Calculations on AgZr₂Ti (Cmmm) with optB86b-vdW yield a near-Fermi-level density of states (DOS, window half-width ≈ 0.4 eV) of 0.907 states/eV per atom.
Calculations on Al₆WMoTi₄ (C2/m) (+1.6% [010] uniaxial strain, lateral dimensions fixed) with EAM (force field) yield a strain energy Es of 1.106 meV/atom and an applied uniaxial stress (σ > 0 for tension) of 1.291 GPa.
Calculations on Ga₅Zn₃ (R3̄m) with MACE-MPA-0 (machine-learned potential) yield a cell volume per atom of 17.7 Å^3/atom.
Calculations on SnGe₃Si₆ (I4̄m2) (ε_[110] = -3%, uniaxial) with GFN1-xTB (tight binding) yield a strain energy Es of 4.824 meV/atom and an applied uniaxial stress (σ > 0 for tension) of -2.116 GPa.
With MN15, we obtain for InYAgNaI₆ (R3) ((0001) in-plane biaxial strain of +2%) a calculated smallest direct gap of 4.698 eV.
With WC, we obtain for TaNO (C2/m) (-4.5% [001] uniaxial strain, lateral dimensions fixed) a strain energy Es of 38.33 meV/atom and an applied uniaxial stress (σ > 0 for tension) of -20.87 GPa.
With PET-OMat-S (machine-learned potential), we obtain for CaSrAsCl (R3m) an E_f of -1.72 eV/atom.
Calculations on AuMoTi₂ (Ama2) with DFT (PBEsol) yield a lowest optical phonon frequency at Γ (imaginary shown as negative) of 83.71 cm⁻¹, an electron-phonon interaction constant lambda of 0.655 and an electron mean free path at 300 K of 2.277 nm.